DFT results

Ir(111) with no preadsorbed species, band of the in-plane vibration of H bonded to three Ir (the lower in wavenumber of 2 such; one mode per cell) at the reacting site before the step SiH3* → SiH2* + H* (earlier: SiH4 dissociates at its bond to H), in-plane cell area of 1.0 nm²
functional: rev-vdW-DF2
remark: such values missed their lab check in r2SCAN+rVV10; one H had left the Si atom beforehand, which the equation doesn't show
harmonic wavenumber: 395 cm-1

elementary step H2O* → OH* + H* on (CH3)3CN-covered Mo(321) with 3.0 preadsorbed (CH3)3CN per nm², in-plane cell area 1.67 nm²
functional: harmonic transition-state theory on optB88-vdW//rev-vdW-DF2
remark: the same calculation in rev-vdW-DF2 missed its lab check on clean surfaces' barriers; the layer rearranges into a lower form than its reference; the layer has a lower arrangement that the search missed; counts from the reactant's rearranged layer; the top may be too high, as its layer is in a higher form than the reactant's; the search may have missed a lower arrangement of the layer
log10 of the forward rate constant in s⁻¹ (200 °C): 10.0
log10 of the forward rate constant in s⁻¹ (300 °C): 10.5
log10 of the forward rate constant in s⁻¹ (400 °C): 10.8

cubic BN (F-43m) doped with S on 6.25% of the N sites (5.3×10²¹ cm⁻³), periodic dopants in charge state q = 0, undoped lattice parameters from r2SCAN
functional: r²SCAN
remark: not checked against measurements
change from spin-orbit coupling in the Fermi level's depth in the band (undoped host with as many electrons in rigid bands): 0.000 eV

HNMe2 adsorbed on α-cristobalite SiO2(101) with 4.9 NH2 per nm², molecular adsorption, coverage 0.61 nm⁻²
functional: HSE06-D3//r2SCAN+rVV10
remark: not checked against measurements; the surface is metastable, as it has a lower form
adsorption energy (negative if bound): -0.56 eV

isolated Mo_ad on Au(111) (biaxial tension, ε = 3%)
functional: r2SCAN+rVV10
remark: this method missed its lab check on metal adatoms; the adatom is metastable, as it's lower once it enters or rearranges the surface; functionals disagree on its spin
adsorption energy from the free atom (negative if bound): -2.687 eV

RhCl(PF3)2 on Rh(211) with 7.9 preadsorbed O atoms per nm², in-plane cell area 1.78 nm²
functional: rev-vdW-DF2
remark: this method missed its lab check on clean surfaces; the surface itself rearranges; the layer rearranges into a higher form than its reference, and a lower one may exist; it may split as it lands
adsorption energy (negative if bound): -2.67 eV

tetragonal SrTiO3 in I4/mcm, Mn on Ti's site, charge -2, spin 5/2, about Ci symmetry, nucleus: Ti with 6 O at 1.81 to 2.03 Å, 3.88 Å from the atom with the most spin, mean of 4 alike
functional: HSE06
remark: hardly checked against measurements for such a metal; some of the distortion may be the host's own
isotropic ⁴⁷Ti hyperfine coupling a: -0.19 MHz
axial ⁴⁷Ti hyperfine coupling b (A∥ = a + 2b): -0.16 MHz

TaF on the Si-terminated (10-12) surface of TaSi2 precovered with 3.9 Cl/nm², in-plane cell area 1.53 nm²
functional: rev-vdW-DF2
shortest bond from adsorbate Ta to surface Si: 2.51 Å
shortest bond from adsorbate Ta to surface Ta: 2.98 Å
Ta-F bond length within the adsorbate: 1.90 Å

HfB2 in P6/mmm, Ca migration by the vacancy mechanism, on Hf's site, paired with a vacancy of Hf, rich limits set by the pure elements or spontaneous vacancies, ignoring other compounds
functional: RPBE on r2SCAN geometries
remark: the same calculation in r2SCAN missed its lab check; may not be converged with the cell's size; diffusion in real samples may be far faster
activation energy of diffusion with equilibrium vacancies (Hf-rich): 10.69 eV
activation energy of diffusion with equilibrium vacancies (B-rich): 7.75 eV

Ru atom replacing W at the coincident-lattice interface between tetragonal WSi2(110) and the Si-terminated (111) face of 3C-SiC, Γ = 1/0.71 atoms/nm², 4:9 interface supercell, twisted by 0.2°, SiC lattice strained -1.7% and -2.5%
functional: PBEsol
remark: not checked against measurements; an idealized interface, with no sites tried inside the SiC
segregation energy from a substitutional site in bulk WSi2 (negative if bound) (most stable site): -2.01 eV

non-crystalline In–Ga–Zn oxide with [In]:[Ga]:[Zn] = 3:2:1, O atom (bonded to 2 In and 2 Zn at 1.90 to 2.42 Å), melt-quench model no. 7, without defects
functional: r²SCAN
remark: such values missed their lab check; a learned potential made the glass; the sign means little, as η is near 1
quadrupole coupling C_Q of ¹⁷O: -2.42 MHz
field-gradient asymmetry η: 0.96

bare WC(0001), ending in W, ordered monolayer of the amine C12H27N (R-NH2 → RNH2*, R = dodecyl), packing density 4.55 molecules/nm², 1 per supercell
functional: optB88-vdW on rev-vdW-DF2 geometries
remark: not checked against measurements; noisy by about 0.05 eV
work function of the uncoated surface: 5.07 eV